Calculated properties

transition-state theory on r2SCAN+rVV10 run on clean TiN (100) facet, reaction Ru(acac)2(CO)2 → C12H13O6Ru* + H* (by C-H scission, with the H going to the surface's N; Ru(acac)2(CO)2 = bis(acetylacetonato)dicarbonylruthenium) at a full inhibitor layer of bis(dimethylamino)dimethylsilane (bound by SiMe2(NMe2)2 → SiC4H12N* + C2H6N*; 1.1 per nm²), cell footprint 1.78 nm², gas pressure set to 10 Pa (remark: not checked against measurements; with estimated vibrations) finished: log10 of the pre-exponential factor for the reaction from the adsorbed state in s⁻¹ at 250 °C = 13.1, log10 k_fwd (k_fwd in s⁻¹, adsorbed reactant) at 250 °C = -0.2
transition-state theory on HSE06-D3(BJ)//r2SCAN+rVV10 run on amorphous HfO₂ surface with an OH density of 6.7 nm⁻², reaction Hf(NEtMe)4 → HfC12H32N4(H)* (in which the surface's O-H bond parts, with what it took from the surface in brackets; Hf(NEtMe)4 = tetrakis(ethylmethylamido)hafnium), cell footprint 1.19 nm², gas pressure set to 10 Pa (remark: r2SCAN+rVV10 missed its lab check on sticking probabilities; crowded by its periodic images; includes a rearrangement of the surface; one patch of a glass that a learned potential made; with estimated vibrations) finished: log10 k_fwd (k_fwd in s⁻¹, adsorbed reactant) at 250 °C = 8.1
HSE06-D3(BJ)//r2SCAN+rVV10 run on hydroxylated α-cristobalite SiO₂(101) (4.9 single silanols/nm²), reaction O-H* + Ru(tmm)(CO)3 → O-Ru(CO)3(tmm·H)* (Ru(tmm)(CO)3 = tricarbonyl(trimethylenemethane)ruthenium) at a full inhibitor layer of (dimethylamino)trimethylsilane (bound by SiMe3(NMe2) + H* → SiC3H9* + C2H7N; 2.5 per nm²), less one molecule per cell,, surface cell area 1.63 nm² (remark: not checked against measurements) finished: energy of the transition state with respect to the separated reactants = 0.54 eV, ETS − EIS, with the adsorbed state as initial state (IS) = 1.31 eV, change in transition-state energy on inhibition, inhibited minus uninhibited, most favourable site on each surface = -0.03 eV, reaction energy from the separated reactants to the adsorbed products = -0.53 eV
transition-state theory on optB88-vdW//r2SCAN+rVV10 run on Ru(0001) (clean surface), tris(acetylacetonato)rhodium adsorbed on a full inhibitor layer of (dimethylamino)trimethylsilane (bound by SiMe3(NMe2) → SiC5H14N* + ½ H2; 1.9 per nm²), less one molecule per cell,, surface cell area 1.57 nm² (remark: not checked against measurements; with estimated vibrations) finished: Arrhenius desorption activation energy of the intact molecule at 250 °C = 1.82 eV, base-10 logarithm of the rate constant for desorption of the intact molecule in s⁻¹ at 150 °C = 1.0, base-10 logarithm of the rate constant for desorption of the intact molecule in s⁻¹ at 250 °C = 5.2, base-10 logarithm of the rate constant for desorption of the intact molecule in s⁻¹ at 350 °C = 8.0
rev-vdW-DF2//r2SCAN+rVV10 run on W(110) (clean surface), reaction HfCp(NMe2)3 → C11H22HfN3* + H* (by C-H scission; HfCp(NMe2)3 = (cyclopentadienyl)tris(dimethylamido)hafnium) at a full inhibitor layer of butanethiol (bound by BuSH → C4H9S* + ½ H2; 6.1 per nm²), less one molecule per cell,, surface cell area 1.48 nm² (remark: not checked against measurements; from a constrained structure, not a true saddle; the reference layer relaxed to a lower form) finished: energy of the transition state with respect to the separated reactants = 4.88 eV, ETS − EIS, with the adsorbed state as initial state (IS) = 5.43 eV, change in transition-state energy on inhibition, inhibited minus uninhibited, most favourable site on each surface = 7.55 eV
transition-state theory on r2SCAN+rVV10 run on Cu(111) (clean surface), reaction [C7H8N]* + HfCl4 → Cl* + [C7H8N]HfCl3 at a full inhibitor layer of p-toluidine (bound by toluidine → C7H8N* + ½ H2; 4.0 per nm²), cell footprint 1.48 nm², gas pressure set to 10 Pa (remark: not checked against measurements; from a constrained structure, not a true saddle; the separated products may be too high; the top may be a constrained point on the way into the layer; with estimated vibrations) finished: log₁₀ of the net reaction rate per surface site (s⁻¹) at 150 °C, side reactions ignored = -6.8, log₁₀ of the net reaction rate per surface site (s⁻¹) at 250 °C, side reactions ignored = -5.6, log₁₀ of the net reaction rate per surface site (s⁻¹) at 350 °C, side reactions ignored = -4.8
optB88-vdW//r2SCAN+rVV10 run on clean NiAl (110) facet, HfCl4 adsorbed on a full inhibitor layer of butanethiol (bound by BuSH → C4H9S* + ½ H2; 6.5 per nm²), surface cell area 0.92 nm² (remark: not checked against measurements) finished: E_ads of the molecule (negative = bound) = -0.45 eV
optB88-vdW//r2SCAN+rVV10 run on Mo(110) (clean surface), MoF6 adsorbed on a full inhibitor layer of 3-hexyne (bound by hexyne → C6H9* + ½ H2; 3.3 per nm²), surface cell area 1.54 nm² (remark: not checked against measurements; it binds more strongly between the inhibitors; the adsorbed precursor is ionized, so this holds only at about one per cell) finished: E_ads of the molecule (negative = bound) = -1.42 eV